First-principles data

1. GeSb2Te4 in R3m, sheet, 1 layer: HSE06 (remark: doubtful) ionization energy 5.45 eV
2. BaNCSCl in P21/m, (010) surface, 6.9 Å film: r2SCAN ionization energy 5.61 eV
3. magnesium telluride(110) surface in F$\bar{4}$3m, No. 216, 11.5 Å film: PBEsol+SOC ionization energy 5.61 eV
4. NbS$_2$Br$_2$ in P$\bar{1}$, No. 2, two-dimensional structure, 1 layer: r2SCAN+D3(BJ) ionization energy 5.88 eV